Crystal	System	Theory	Remark	C_Q(¹¹⁵In) [MHz]	Electric-field-gradient (EFG) asymmetry η
amorphous InGaZnO<sub>4</sub>	In atom (bonded to 5 O at 2.09 to 2.24 Å), undefected host, quenched structure no. 1	r²SCAN	such values missed their lab check, which had only other elements; a learned potential made the glass	318	0.65